Computed values

Tl2MnSnTe4 [I-42m, tetragonal], neutral Mn vacancy, supercell size: 32 atoms, reference: pure elements / N12 (remark: not the ground state; doubtful: it includes the strain energy of another functional's geometry) / ΔEf: 0.52 eV
Fe10Co12AlIn [C2/m, monoclinic] / PET-OMat-S (machine-learned potential) / Voigt–Reuss–Hill shear modulus: 79.22 GPa / polycrystalline Young's modulus (Hill): 207.1 GPa / ω_max(Γ) of the simulation cell: 336.2 cm^-1 / energy of mixing ΔE_mix (reference states: Fe5Co6In and Fe5Co6Al, both in space group Immm): 2.055 meV/atom / Poisson's ratio (Voigt–Reuss–Hill average): 0.307 / longitudinal sound velocity vl (polycrystalline): 5.882 km s⁻¹
β-cobalt, (110) surface, film thickness 3.7 Å / MEAM (force field) / specific surface energy: 2.12 J m⁻²; vs experiment: Co (Fm-3m): mean surface energy 2.282 J/m² (high temperature, near melting point)
Mn4RhCo3 [I4/mmm, tetragonal], (100) surface, film thickness 8.1 Å / r2SCAN+rVV10 / net magnetization: 2.50 μB/atom
FePd5Sb [P4/mmm] / PBEsol+DMFT / max. long-lived d moment (PM state): 3.055 Bohr magnetons / instantaneous d-shell moment (maximum over sites): 3.146 Bohr magnetons
WPd4 [I4/m, tetragonal], (001) surface, film thickness 3.8 Å / HISS+SOC / electron work function: 4.88 eV
Ba4Ca5Se3Te6 [C2, monoclinic] / PET-MAD-S 1.6 (machine-learned potential) / mean atomic volume: 35.1 Å^3/atom
Zr3PdZn2 [P4/mmm, tetragonal], neutral Pd vacancy, supercell size: 24 atoms, reference: pure elements / r2SCAN+rVV10 / ΔEf: 2.33 eV